Task: estimate the r2SCAN result for intermetallic CaCo₄In₆(100) (space group I4̄2m) (9.9 Å thin film).
Answer: vacuum work function 4.03 eV

Task: estimate the r2SCAN+D3(BJ)-ATM result for the (100) surface of HfGeSe (space group P4/nmm) (14.7 Å film) (remark: doubtful).
Answer: vacuum work function 4.41 eV

Q: What does PBEsol give for intermetallic Mo₂Ru₅(112̄0) (space group R3̄m) (4.0 Å thin film)?
A: The vacuum work function is 4.35 eV.

Task: estimate the r2SCAN result for a (0001) thin film of HfSi₂ (hafnium silicide) (around 11 angstroms thick, outermost hafnium swapped out for niobium).
Answer: vacuum work function 3.96 eV

Q: What does SCAN+rVV10 give for the (0001) surface of Nb3W (space group R-3m) (5.6 Å film)?
A: The vacuum work function is 3.68 eV.

Task: estimate the SOGGA result for an atomically thin sheet of HgTlF₆ (mercury thallium fluoride) (space group P1̄) (1-layer).
Answer: vacuum work function 8.66 eV

Task: estimate the PBEsol result for intermetallic TiZnGa(112̄0) (space group P6₃/mmc) (6.3 Å thin film).
Answer: vacuum work function 4.67 eV

Task: estimate the PBEsol result for the (110) surface of Sc4PtIn3 (space group P4/mmm) (9.1 Å film).
Answer: vacuum work function 3.78 eV

Q: What does BEEF-vdW give for a (100) thin film of intermetallic Co₃PtNi₂ (thickness t ≈ 11 Å (ordered-cell indices), Pd substitution at the outermost Ni sites)?
A: The vacuum work function is 4.77 eV.

Task: estimate the HSE06 result for intermetallic VMo₈(110) (space group I4/mmm) (13.2 Å thin film).
Answer: vacuum work function 4.55 eV

Q: What does HSE06+D3(BJ) give for a sheet of GeSeTe (space group P3m1) (3 layers) (remark: doubtful)?
A: The vacuum work function is 5.27 eV.

Q: What does vdW-DF-C09 give for intermetallic Pt₃Ag₂(101̄1) (space group R3̄m) (7.2 Å thin film)?
A: The vacuum work function is 5.16 eV.

Task: estimate the r2SCAN result for B8 AlP(112̄0) (5.4 Å thin film).
Answer: vacuum work function 5.68 eV

Task: estimate the PBEsol result for In₂PSb(010) (space group P2₁/m) (5.5 Å thin film) (remark: doubtful).
Answer: vacuum work function 4.55 eV

Q: What does TM give for intermetallic Ba₂Pt₄InSn(101̄0) (space group P3̄m1) (12.0 Å thin film)?
A: The vacuum work function is 3.54 eV.

Q: What does r2SCAN+rVV10 give for GeTe₄Y₅(001) (space group I4/m) (9.0 Å thin film)?
A: The vacuum work function is 2.96 eV.

Q: What does r2SCAN+rVV10 give for a neutral Se vacancy defect (v_Se) (next to 1 Mn and 2 Pt) in a sheet of MnPt₂Se₆ (manganese platinum selenide) (27-atom host supercell)?
A: The vacuum work function is 5.43 eV.

Task: estimate the PBEsol result for a (100) film of WRh2Co (about 8 Å thick ({0001} on the underlying hexagonal axes), with Ir for the outermost Co).
Answer: vacuum work function 5.44 eV

Task: estimate the r2SCAN result for intermetallic HfTa₅Mo₄(110) (space group P4/mmm) (4.5 Å thin film).
Answer: vacuum work function 4.46 eV

Q: What does HSE06+D3(BJ) give for an atomically thin sheet of PtS₂Se₂Ta (space group Cm) (3-layer slab) (remark: doubtful)?
A: The vacuum work function is 4.71 eV.

Task: estimate the HSE06 result for intermetallic MnRh₂Al₃(110) (space group P4/mmm) (8.3 Å thin film) (remark: doubtful).
Answer: vacuum work function 4.84 eV

Q: What does MS1 give for a (11-20) film of BaGeAs (about 9 Å thick)?
A: The vacuum work function is 3.10 eV.

Q: What does vdW-DF give for the (11-20) surface of TaWN (space group P3m1) (7.6 Å film)?
A: The vacuum work function is 3.64 eV.

Task: estimate the r2SCAN result for a (112̄0) slab of Ta₂WMoP₄ (tantalum tungsten molybdenum phosphide) (space group P6̄m2) (8.1 Å thin film).
Answer: vacuum work function 4.40 eV

Q: What does r2SCAN give for intermetallic TiAu₄(100) (space group I4/m) (6.5 Å thin film)?
A: The vacuum work function is 5.04 eV.

Q: What does HSE06 give for the (010) surface of Ti3Pt2PdZn2Al (space group Amm2) (6.4 Å film)?
A: The vacuum work function is 4.47 eV.

Q: What does PBEsol give for Ge₂SnTe₄(110) (space group C2/m) (3.9 Å thin film) (remark: doubtful)?
A: The vacuum work function is 4.60 eV.

Q: What does MGGAC give for the (110) surface of TaWCr2 (space group Fm-3m) (6.4 Å film)?
A: The vacuum work function is 4.96 eV.

Task: estimate the vdW-DF3-opt2 result for GeIr₂LaSi(100) (space group I4mm) (8.3 Å thin film).
Answer: vacuum work function 4.23 eV

Q: What does LDA give for AsNTi₂(112̄0) (space group R3m) (6.3 Å thin film)?
A: The vacuum work function is 4.25 eV.

Q: What does rVV10 give for the (101) surface of NbIr (space group P4/mmm) (11.4 Å film) (remark: doubtful: the cells may differ in a second way, such as a distortion that only some of them made, so their differences needn't come from the stated change)?
A: The vacuum work function is 4.52 eV.

Q: What does LDA give for a (112̄0) thin film of intermetallic TiAuAl (thickness: approx. 9 Å)?
A: The vacuum work function is 4.82 eV.